L10 PtCo(101) (space group P4/mmm, tetragonal)
functional: r²SCAN+rVV10
surface energy γ: 2.21 J m⁻²

Ti3MoIr2 (space group P-3m1), (0001) surface
functional: DFT (r2SCAN)
surface energy γ: 2.87 J m⁻²

cubic MgNd2Se4(210) (space group Fd-3m, cubic)
functional: r²SCAN+rVV10
surface energy γ: 0.72 J m⁻²

rhombohedral Ag6Pt(0001) (space group R-3m, rhombohedral)
functional: DFT (r2SCAN)
surface energy γ: 1.06 J m⁻²

Y2Ru (space group I4/mcm), (110) surface
functional: DFT (r2SCAN)
surface energy γ: 1.13 J m⁻²

orthorhombic chromium(IV) oxide (CrO2) (space group Pnma, orthorhombic), (101) surface
functional: r²SCAN+U+rVV10
surface energy γ: 0.96 J m⁻²

orthorhombic VTaO5(011) (space group Pnma, orthorhombic)
functional: DFT (r2SCAN)
surface energy γ: 0.69 J m⁻²

orthorhombic GaAgTeSe(101) (space group I2_12_12_1, orthorhombic)
functional: DFT (r2SCAN)
surface energy γ: 0.34 J m⁻²

rhombohedral HfTe(01-15) (space group R-3m, rhombohedral)
functional: r²SCAN+rVV10
surface energy γ: 0.07 J m⁻²

CuInGeS4 (space group I-4), (110) surface
functional: DFT (r2SCAN)
surface energy γ: 0.56 J m⁻²

orthorhombic AlGaFe(100) (space group Pmmm, orthorhombic)
functional: DFT (r2SCAN)
surface energy γ: 1.72 J m⁻²

4H-SiC (space group P63mc), (0001) surface
functional: DFT (r2SCAN)
remark: may be polar
surface energy γ: 4.30 J m⁻²
measured: SiC (hexagonal, P63mc): mean surface energy = 3 J/m²

orthorhombic Hg5Gd(001) (space group Cmmm, orthorhombic)
functional: DFT (r2SCAN)
surface energy γ: 0.60 J m⁻²

hexagonal Ti2Zr(21-30) (space group P6/mmm, hexagonal)
functional: DFT (LDA)
surface energy γ: 2.20 J m⁻²

monoclinic ZnCd2Hg2Te5(42-1) (space group C2, monoclinic)
functional: r²SCAN+rVV10
surface energy γ: 0.34 J m⁻²

orthorhombic InY2(110) (space group Pnma, orthorhombic)
functional: DFT (r2SCAN)
surface energy γ: 1.14 J m⁻²